{"compound": "tetragonal In₂CuLiSe₄", "space_group": "No. 82", "method": "r2SCAN+rVV10", "bulk modulus [GPa]": 49}
{"compound": "tetragonal SnTiRh₂", "space_group": "No. 139", "method": "DFT (r2SCAN)", "spin polarisation of the current, negative for the minority spin [%]": 0.00, "lowest plasma frequency of any direction [eV]": 1.80, "highest plasma frequency of any direction [eV]": 3.82, "resistivity times mean free path [10⁻¹⁶ Ω m²]": 29.0, "resistivity times mean free path, along the best axis [10⁻¹⁶ Ω m²]": 16.9, "resistivity times mean free path, along the worst axis [10⁻¹⁶ Ω m²]": 45.5}
{"compound": "CsCl-type MgSc", "method": "DFT (r2SCAN)", "formation energy [eV per atom]": -0.04}
{"compound": "monoclinic CsAsCl₄", "space_group": "No. 4", "method": "a thermal average over PBEsol's bands (fitted to HSE06's)", "electrons' conductivity mass on HSE06's bands [mₑ]": 0.666}
{"compound": "monoclinic Ti₅O₂", "space_group": "No. 15", "system": "(100) surface plane", "method": "DFT (r2SCAN)", "work function [eV]": 3.15}
{"compound": "tetragonal In₃AgY₄", "space_group": "No. 123", "method": "DFT (r2SCAN)", "volume [Å³ per atom]": 25.9}
{"compound": "orthorhombic OsGd₂", "space_group": "No. 62", "method": "r2SCAN+rVV10", "volume [Å³ per atom]": 23.9}
{"compound": "In5As3S3", "space_group": "Pmm2", "system": "(121) surface", "method": "DFT (r2SCAN)", "surface energy [J/m²]": 0.53}
{"compound": "tetragonal Nb₄TaC₄", "space_group": "No. 87", "method": "DFT (r2SCAN)", "formation energy [eV per atom]": -0.66}
{"compound": "tetragonal Ga₂BiS₄", "space_group": "No. 126", "method": "r2SCAN+rVV10", "bulk modulus [GPa]": 28}
{"compound": "orthorhombic CoZrP", "space_group": "No. 62", "system": "(112) surface plane, treated as non-magnetic", "method": "DFT (r2SCAN)", "surface energy [J/m²]": 2.13}
{"compound": "cubic TcTa", "space_group": "No. 221", "method": "linear response in r2SCAN", "electron-phonon coupling λ in r2SCAN": 0.12}